Relaxed structures from a DFT study of the aqueous half-reaction [Ru(HO2)2(H2O)4]²⁺ + e⁻ ⇌ [Ru(HO2)2(H2O)4]⁺; ligand, in any protonation state: peroxide

They can include metastable forms and fragments. Learned potentials proposed many of the starting structures.

A dissolved species with 12 outer waters (34 H, 20 O and 1 Ru atoms, charge +2, triplet), relaxed in B3LYP-D4 in a continuum of water:
55
pbc="F F F"
Ru -0.182 1.018 -1.733
O -1.986 3.007 -0.707
O -1.813 2.005 -1.705
O -0.734 2.602 -4.054
O -0.005 1.511 -3.563
O -0.242 0.344 0.236
O 1.588 -0.091 -2.011
O -1.299 -0.637 -2.231
O 0.866 2.649 -1.151
H -2.327 2.47 0.062
H -1.425 2.748 -3.36
H 0.555 0.574 0.811
H -0.304 -0.665 0.324
H 1.406 -1.063 -2.077
H 2.312 0.022 -1.329
H -0.77 -1.477 -2.227
H -2.105 -0.766 -1.615
H 1.865 2.665 -1.304
H 0.673 3.021 -0.23
O -3.342 -0.91 -0.664
H -3.203 -1.733 -0.137
H -3.269 -0.181 -0.011
O 0.542 -2.56 -1.915
H 0.706 -3.44 -2.285
H 0.376 -2.663 -0.944
O 3.508 0.31 -0.228
H 4.196 -0.36 -0.101
H 3 0.375 0.624
O -3.151 -5.421 -0.74
H -3.437 -5.197 -1.64
H -2.341 -5.941 -0.865
O 1.936 2.85 3.306
H 2.798 3.284 3.415
H 1.52 2.885 4.182
O 1.334 -1.947 2.931
H 2.107 -2.525 3.037
H 0.869 -1.994 3.781
O -0.219 -2.232 0.64
H -1.113 -2.624 0.801
H 0.289 -2.282 1.481
O -2.686 1.19 1.115
H -1.762 0.854 1.082
H -2.903 1.321 2.05
O -2.76 -3.189 0.775
H -2.905 -4.014 0.245
H -3.22 -3.327 1.617
O 1.82 0.549 1.826
H 1.895 1.308 2.449
H 1.705 -0.274 2.355
O 0.375 3.723 1.173
H 0.916 3.43 1.942
H -0.542 3.513 1.406
O 3.461 2.741 -1.441
H 3.686 1.872 -1.032
H 3.742 2.672 -2.366
